Computed values

At the r²SCAN+rVV10 level, C8H3ClN4S4 [P21/c] shows a minimum C–H interatomic distance of 1.08 Å, a dNN(N–N) of 1.32 Å, a minimum C–N interatomic distance of 1.33 Å, a dNN(C–C) of 1.34 Å, a minimum C–S interatomic distance of 1.70 Å and a minimum C–Cl interatomic distance of 1.71 Å.

At the r2SCAN level, Nb₂Ta [Cmmm, #65] shows a dNN(Nb–Nb) of 2.83 Å and a minimum Ta–Nb interatomic distance of 2.85 Å.

According to r2SCAN, PdZr₅ [P4/mmm, #123] has a minimum Zr–Pd interatomic distance of 2.89 Å and a dNN(Zr–Zr) of 3.14 Å.

At the r2SCAN level, Al₅Ni₂TaTi₂ [P4/mbm, #127] shows a minimum Ni–Al interatomic distance of 2.45 Å, a minimum Ti–Ni interatomic distance of 2.49 Å and a minimum Ta–Al interatomic distance of 2.74 Å.

At the r2SCAN level, Ba₂O₆PaRh [Fm-3m, #225] shows a minimum Rh–O interatomic distance of 2.05 Å, a minimum Pa–O interatomic distance of 2.16 Å and a minimum Ba–O interatomic distance of 2.97 Å.

At the r2SCAN level, O₆TaTiY [P-31c, #163] shows a minimum Ti–O interatomic distance of 1.96 Å, a minimum Ta–O interatomic distance of 1.98 Å and a minimum Y–O interatomic distance of 2.30 Å.

At the r²SCAN+rVV10 level, Cl₄Cs₂F₂Hf [C2/m, #12] shows a minimum Hf–F interatomic distance of 1.97 Å, a minimum Hf–Cl interatomic distance of 2.47 Å and a minimum Cs–F interatomic distance of 3.12 Å.

At the r2SCAN level, CoIrP [F-43m] shows a minimum Co–P interatomic distance of 2.32 Å and a minimum Ir–P interatomic distance of 2.32 Å.

According to r2SCAN, FePTe [P2₁/c, #14] has a minimum Fe–P interatomic distance of 2.21 Å and a minimum Fe–Te interatomic distance of 2.56 Å.

According to r²SCAN+U, BaBr₆CsNp [P-31c, #163] has a minimum Np–Br interatomic distance of 2.92 Å, a minimum Ba–Br interatomic distance of 3.22 Å and a minimum Cs–Br interatomic distance of 3.65 Å.

At the r2SCAN level, AsBiNb₂Ru₂ [Pm, #6] shows a minimum Nb–Ru interatomic distance of 2.49 Å, a minimum Ru–As interatomic distance of 2.55 Å and a minimum Ru–Bi interatomic distance of 2.66 Å.

According to r2SCAN, LaO₄P [I4₁/a, #88] has a minimum P–O interatomic distance of 1.54 Å and a minimum La–O interatomic distance of 2.53 Å.

At the r2SCAN level, NbMoB3 [Cmcm] shows a dNN(B–B) of 1.79 Å, a minimum Mo–B interatomic distance of 2.28 Å and a minimum Nb–B interatomic distance of 2.42 Å.

At the r2SCAN level, Ba2CuIn7 [P-4m2] shows a minimum Cu–In interatomic distance of 2.83 Å, a dNN(In–In) of 2.83 Å and a minimum Ba–In interatomic distance of 3.73 Å.

According to r2SCAN, La₈SbSi₅ [I-4, #82] has a minimum La–Si interatomic distance of 3.05 Å and a minimum La–Sb interatomic distance of 3.21 Å.

At the r²SCAN+rVV10 level, C₆H₄N₈O₃ [C2/c, #15] shows a minimum H–N interatomic distance of 1.01 Å, a minimum C–N interatomic distance of 1.31 Å and a minimum O–N interatomic distance of 1.35 Å.

At the r²SCAN+rVV10 level, C₁₅H₁₃ClN₂O₃ [P-1, #2] shows a minimum H–O interatomic distance of 1.01 Å, a minimum H–N interatomic distance of 1.03 Å, a minimum C–H interatomic distance of 1.08 Å, a minimum C–O interatomic distance of 1.23 Å, a minimum C–N interatomic distance of 1.29 Å and a dNN(C–C) of 1.38 Å.

According to r²SCAN+U, Sr3NiRh2O9 [P-3m1] has a minimum Rh–O interatomic distance of 1.91 Å, a minimum Ni–O interatomic distance of 2.01 Å and a minimum Sr–O interatomic distance of 2.74 Å.

According to r2SCAN, Au₁₀CaLa [Pmmm, #47] has a dNN(Au–Au) of 2.76 Å, a minimum Ca–Au interatomic distance of 3.16 Å and a minimum La–Au interatomic distance of 3.24 Å.

At the r²SCAN+U level, NiO₆PtY₂ [P2₁/c, #14] shows a minimum Pt–O interatomic distance of 2.02 Å, a minimum Ni–O interatomic distance of 2.04 Å and a minimum Y–O interatomic distance of 2.23 Å.

At the r2SCAN level, AlAu₂Ca₂ [C2/c, #15] shows a minimum Au–Al interatomic distance of 2.62 Å and a minimum Ca–Au interatomic distance of 3.11 Å.

According to r²SCAN+rVV10, Na2TlPuCl8 [P2/m] has a minimum Tl–Cl interatomic distance of 2.50 Å, a minimum Pu–Cl interatomic distance of 2.65 Å and a minimum Na–Cl interatomic distance of 2.71 Å.

At the r2SCAN level, Ag₈GaZn₂ [C2/m, #12] shows a minimum Ag–Zn interatomic distance of 2.73 Å and a minimum Ag–Ga interatomic distance of 2.77 Å.

According to r2SCAN, Pd₃Sc₂Zn₄ [C2/m, #12] has a dNN(Zn–Zn) of 2.58 Å, a minimum Sc–Pd interatomic distance of 2.69 Å and a minimum Pd–Zn interatomic distance of 2.72 Å.

At the r2SCAN level, YZrCo4 [F-43m] shows a dNN(Co–Co) of 2.48 Å, a minimum Y–Co interatomic distance of 2.92 Å and a minimum Zr–Co interatomic distance of 2.92 Å.

According to r²SCAN+rVV10, C₁₀H₁₈Cl₃N₂O₅Tb [P-1, #2] has a minimum H–O interatomic distance of 0.97 Å, a minimum H–C interatomic distance of 1.08 Å, a minimum N–C interatomic distance of 1.34 Å, a minimum H–Cl interatomic distance of 2.01 Å and a minimum Tb–O interatomic distance of 2.32 Å.

According to r²SCAN+rVV10, Au₂CsPS₄ [I222, #23] has a minimum P–S interatomic distance of 2.07 Å, a minimum Au–S interatomic distance of 2.32 Å and a minimum Cs–S interatomic distance of 3.58 Å.

At the r²SCAN+rVV10 level, C₁₀H₁₆B₂Cl₆P₂ [Cmc2₁, #36] shows a minimum C–H interatomic distance of 1.08 Å, a dNN(C–C) of 1.39 Å, a minimum C–P interatomic distance of 1.79 Å and a minimum B–Cl interatomic distance of 1.83 Å.

According to r²SCAN+rVV10, C₄H₁₄O₈P₂Zn [C2/c, #15] has a minimum H–O interatomic distance of 0.98 Å, a minimum H–C interatomic distance of 1.09 Å, a minimum P–O interatomic distance of 1.51 Å and a minimum Zn–O interatomic distance of 1.92 Å.

According to r2SCAN, Ce₂S₅Sn [Pbam, #55] has a minimum Sn–S interatomic distance of 2.57 Å and a minimum Ce–S interatomic distance of 2.81 Å.

At the r2SCAN level, hexagonal Mn₅Si₃ [P6₃/mcm, #193] shows a dNN(Mn–Mn) of 2.41 Å and a minimum Mn–Si interatomic distance of 2.43 Å.

At the r²SCAN+rVV10 level, AmAs₂K₃S₈ [C2/c, #15] shows a minimum As–S interatomic distance of 2.13 Å, a minimum Am–S interatomic distance of 2.86 Å and a minimum K–S interatomic distance of 3.10 Å.